HRhS2 (Pmn21), nanosheet, 1-layer slab by MACE-MPA-0+D3(BJ) (machine-learned potential) → cleavage energy Ecl 0.53 J m⁻²
CuP2BiSe6 (R-3), sheet, 1 layer by r2SCAN+D3(BJ) → cleavage energy Ecl 0.30 J m⁻²